Within RPBE on r²SCAN geometries, Fe interstitial migration in tantalum aluminum carbide Ta₂AlC (space group P6₃/mmc, No. 194) (remark: not checked against measurements) is found to have a migration barrier within the (001) plane of 0.35 eV, an upper bound on the migration barrier for three-dimensional diffusion of 5.63 eV and a solution energy at the highest saddle point, relative to bulk Fe of 1.91 eV.

A Ga atom (neighbours O at 1.80, 1.85, 1.88 and 1.90 Å; nearest metal Zn at 3.07 Å; 2.41 Å from the defect) at interstitial H (charge +1; as a hydroxyl; nearest metals Ga at 2.4 Å, Zn at 2.4 Å, Zn at 2.5 Å, Ga at 2.6 Å and Zn at 2.7 Å) in amorphous Ga-Zn-O with Ga:Zn = 1:5 was studied in r²SCAN ΔSCF (remark: not checked against measurements; a learned potential made the glass; without the cell's charged background, about 0.2 eV higher per unit of positive charge), where its Ga 2p core-level binding energy shift relative to the Ga average in the defect-free film equals 0.35 eV.

Within r²SCAN+rVV10, a polar orthorhombic Hf₀.₅Zr₀.₅O₂(111) thin film (space group Pca2_1) with rhodium (111) top and bottom electrodes shorted together (6 cation planes thick, ordered alloy, fcc Rh strained to fit the film, abrupt single-domain model, polarization counted from cubic fluorite, with 1/2 O removed and 1/2 N added for each outermost cation at its top interface, polarized toward the top interface, planes counted from the interface that the polarization points away from) (remark: not checked against measurements) is found to have a mean cation Bader charge q_Bader in cation plane 1 of 2.59 e, a mean cation Bader charge q_Bader in cation plane 2 of 2.67 e, a mean cation Bader charge q_Bader in cation plane 3 of 2.67 e, a mean cation Bader charge q_Bader in cation plane 4 of 2.67 e, a mean cation Bader charge q_Bader in cation plane 5 of 2.67 e and a mean cation Bader charge q_Bader in cation plane 6 of 2.49 e.

Within HSE06, N on O's site with added F near the interface of amorphous SiO2 on amorphous InGaZnO4 (model 2) (1.5 Å into the amorphous InGaZnO4 from interface 1) (remark: one site in one model) is found to have a total spin moment in charge state -1 of 1 μ_B and a highest Hirshfeld atomic spin density, on N, q = -1 of 0.82 μ_B.

adsorbed MoF₆ on the silicon-terminated (110) surface of Mo₃Si already bearing 5.9 CH₃ per square nanometer (1.35 nm² cell) was studied in r²SCAN+rVV10//rev-vdW-DF2 (remark: the same calculation in rev-vdW-DF2 missed its lab check on clean surfaces; the layer rearranges into a higher form than its reference, and a lower one may exist), where its binding energy to the surface (negative if bound) equals -2.47 eV and its ΔΔE_ads vs. clean surface (positive = weaker binding) equals 0.12 eV.

The band of the bend of OH bonded to two Zn (the higher in wavenumber of 2 such; one mode per cell) at the reacting site after the step O-H* + Si(OEt)4 → O-Si(OEt)3* + EtOH on amorphous InGaZnO₄ with 6.9 OH/nm² (1.2 nm² cell) was studied in r²SCAN+rVV10 (remark: not checked against measurements; one small patch, and a learned potential made the glass; the product may have lower forms), where its integrated IR absorption intensity per cell, polarised along the surface normal equals 1.6 km/mol.

The recoil ejection of MoH from the surface of initially bare Mo(110), then modified (added H: 10.7 per nm²) (kick along the outward normal to the group MoH as a whole with ligands that it shared with its neighbours, which has 10 Mo-Mo, 2 Mo-H and 2 H-Mo bonds to the surface and whose Mo lies 1.06 Å below the highest atom, 0.84 nm² cell at 0 K, one trajectory after a recoil of 8.915 eV, the departing fragment being the kicked atoms with any ligands that hung on them, less any that have broken away) was studied in r²SCAN molecular dynamics, where its kinetic energy of the leaving fragment in the normal direction, t = 132.98 fs equals 1.05 eV, its kinetic energy of the leaving fragment in the normal direction, t = 170.59 fs equals 0.74 eV and its kinetic energy of the leaving fragment in the normal direction, t = 207.7 fs equals 0.62 eV.

Within ωB97X-D3(BJ), the reactant complex of the gas-phase protolysis NiH(tmeda)Cl + H2 → NiH2(tmeda) + HCl (triplet; tmeda: tetramethylethylenediamine) (remark: a ground state's spin is unsure) is found to have an entropy difference ΔS vs. free reactants (298 K, 1 bar) of -83.9 J/(mol K).